Simulation summary

## GeSiC (Imm2), uniaxial strain ∥ [100]: +1.5%
r2SCAN+rVV10 results
strain energy: 2.535 meV per atom
uniaxial stress (tension positive): 3.889 GPa

## ordered K₀.₂₅Rb₀.₇₅ClF (Amm2), [001]–[100] shear strain: +5.4%
DFT (PBEsol) results
strain energy: 0.885 meV per atom
tangential stress: 0.224 GPa

## BaLaAgS₃ (Cmcm), uniaxial strain ∥ [001]: -3%
DFT (PBEsol) results
strain energy: 5.739 meV per atom
uniaxial stress (tension positive): -2.460 GPa

## MgCdGe2P3As (P1), +3% uniaxial strain along [010]
DFT (PBEsol) results
strain energy: 4.097 meV per atom
uniaxial stress (tension positive): 1.993 GPa